## CH3OH adsorbed on the Rh(211) surface precovered with 2.8 × 10^14 CH2CHCH2/cm², surface cell area 1.07 nm²
rev-vdW-DF2 results
remark: this method missed its lab check on clean surfaces
surface binding energy of the adsorbate, Eb (negative if bound): -0.62 eV
ΔΔE_ads vs. clean surface (positive = weaker binding): 0.20 eV

## TiO2 in non-crystalline form, reaction Ti-O + CH3OH → Ti-OCH3 + H-O of one molecule with one Ti-O bond, scission of a representative 1.95 Å bond, with 6 O around the attacked titanium and 3 Ti around the leaving oxygen, whose other bonds lie 107° and 135° from it
rev-vdW-DF2 on r2SCAN+rVV10 geometries results
remark: not checked against measurements; a learned potential made the glass; other bonds change too; the search is unsure in glasses with a metal
ΔE(free molecule + empty glass → pre-reaction complex): 2.99 eV

## wurtzite zinc monoxide (space group P63mc), Cu replacing Zn paired with a missing O atom, net magnetization 0 μB (q = +1), 1 μB (q = 0)
HSE06 results
remark: a lower electronic state was found; one charge is never the lowest (negative U); one vibration describes it poorly; from an extrapolated curve; such barriers missed their lab check, and real ones can be far lower
classical electron-capture energy barrier from the crossing of the configuration-coordinate curves, initial charge +1: 0.24 eV
Marcus barrier for electron capture in charge state +1: 0.26 eV
Marcus barrier for hole capture in charge state 0: 0.01 eV

## wurtzite AlN (space group P63mc), Sb on N's site, net spin 3 μB at charge +3 and 2 μB at charge +2
HISS results
remark: the spin is unsure
mass-weighted displacement ΔQ between charge states +3 and +2: 1.57 amu^½ Å
peak atomic displacement for the +3/+2 charge-state pair: 0.10 Å

## a-InGaZnO (In:Ga:Zn = 1:1:4), O atom (bonded to 2 In and 2 Zn; 2.97 Å from the defect) at an O vacancy holding two H (charge +2; as one H on metal and a hydroxyl; the missing O was bonded to 1 In, 1 Ga and 2 Zn; nearest metals Ga at 1.9 Å, Zn at 2.0 Å, In at 2.6 Å, Ga at 3.3 Å and Zn at 3.5 Å)
r2SCAN results
remark: not checked against measurements; a learned potential made the glass; the structure isn't a minimum in HSE06; without the cell's charged background, about 0.2 eV higher per unit of positive charge; with the core hole its sign may differ
initial-state contribution to the O 1s binding energy shift from the average over O atoms in the defect-free film: 0.62 eV
initial-state O 1s core-level binding energy shift relative to the same atom in the defect-free structure: 0.10 eV

## HfSiO4 (space group I41/amd), Ti on Hf's site next to Y on Hf's site, charge 0, spin 1/2, about C1 symmetry, nucleus: Ti with 8 O at 1.96 to 2.57 Å, part of the defect, 2.18 Å from the atom with the most spin
DD-PBE0 on HSE06 geometries results
remark: transition-metal guests' couplings missed their lab check
isotropic part of the ⁴⁷Ti hyperfine tensor: 4.22 MHz
A_dip(⁴⁷Ti) (A∥ = A_iso + 2A_dip): 0.18 MHz

## TaBr5* → TaBr4* + Br* on the Al-terminated Al3Ta(110) surface with 7.2 CH3/nm² preadsorbed, surface cell area 1.4 nm²
RPBE//rev-vdW-DF2 results
remark: the layer has a lower arrangement that the search missed; the layer rearranges into a lower form than its reference; no saddle was found on the path; it binds differently on the clean surface
change in peak energy of the proposed reaction pathway from the clean surface, both referenced to the gas phase: 2.20 eV

## amorphous oxide of In and Ga in the atomic ratio 1:1, O atom (bonded to 1 In and 2 Ga at 1.86 to 2.08 Å), pristine structure from quench run 8
LAK on r2SCAN geometries results
remark: such values missed their lab check; a learned potential made the glass
¹⁷O quadrupole coupling C_Q (eQV_zz/h): 4.29 MHz

## otherwise clean InAs(110) surface, reaction PH3(g) + CH3* → PH2* + CH4(g) (exchange with a surface group; the molecule's H atom bonds to the surface group's C atom, and the rest of the molecule stays on the surface) at a surface In atom, with an H-terminated As neighbour, 1.57 nm² supercell
RPBE//r2SCAN+rVV10 results
remark: not checked against measurements
forward reaction barrier from the adsorbed state: 1.11 eV
transition state energy with respect to the isolated reactants: 0.98 eV
reverse barrier from the adsorbed products: 1.64 eV

## the reaction AlH(MeCp)* → AlH* + (MeCp)* on Al-terminated D023-ZrAl3(110)
harmonic transition-state theory on RPBE//rev-vdW-DF2 results
log10 kf(200 °C) in s⁻¹: 7.7
log10 kf(300 °C) in s⁻¹: 8.6
log10 kf(400 °C) in s⁻¹: 9.3
log10 kb (s⁻¹ per site, unit coverages) at 300 °C: 9.3

## O vacancy occupied by a single H atom in amorphous In-W-Zn-O (In:W:Zn = 3:1:2), mean over sites, Fermi level at the conduction band minimum, against ½O2 and ½H2
r2SCAN results
remark: a learned potential made the glass; not checked against measurements; single trapped electrons weren't searched, and may be lower in hybrids
charged-state formation energy (q = +1): 3.34 eV

## second saddle point on the path by which water cleaves the Si–O bond of the SiGe model compound Si(GeH3)3-OH in aqueous solution, 3 further explicit waters, in pure water, associative path; at this point: Si-O breaks and H transfer
ωB97M-V/SMD//B3LYP-D4 results
Wiberg bond index of the Si–O bond to the leaving group: 0.45
IAO partial charge of the central Si: 0.87 e
IAO charge on the leaving O: -0.83 e